{"compound": "HfO2 on SiO2 (both amorphous)", "system": "Hf atom (bonded to 6 O at 1.97 to 2.73 Å; 2.1 Å from the defect's centre; 4.8 Å into the amorphous HfO2 from the interface) at an O vacancy (charge +1; spin moment 1 μB; 5.5 Å into the amorphous HfO2 from the interface) in a stack", "method": "HSE06 ΔSCF", "remark": "atoms' shifts narrowly missed their lab check; one small model of the interface; the mean of any spin-split line; the frozen core made Hf's shifts 21% too large in test molecules", "Hf 4f BE shift vs. the same atom without the defect [eV]": -0.24}
{"compound": "monoclinic HfO2", "space_group": "P21/c", "system": "H interstitial defect adjacent to a N interstitial defect, charge 0, atom: Hf with 7 O at 2.11 to 2.25 Å and 1 N at 2.20 Å, 2.2 Å from the defect", "method": "HSE06 ΔSCF on r2SCAN geometries", "remark": "such values missed their lab check, which had only other elements; the frozen core may make Hf's shifts 10 to 20% too large", "ΔE_B(Hf 4f) relative to the perfect crystal [eV]": 0.02}
{"compound": "m-HfO2(010) with TiN(001) top and bottom electrodes and 7.5 additional O atoms per nm²", "system": "Hf atom (bonded to 1 F at 2.02 Å and 5 O at 2.02 to 2.19 Å; bonded to the added F; 3.1 Å into the monoclinic HfO2(010) from the electrode's outer plane) at F on O's site (1.6 Å into the monoclinic HfO2(010) from the electrode's outer plane) in a stack", "method": "r2SCAN ΔSCF", "remark": "atoms' shifts narrowly missed their lab check; one small model of the interface; the frozen core made Hf's shifts 21% too large in test molecules", "Hf 4f BE shift vs. the same atom without the defect [eV]": 0.45}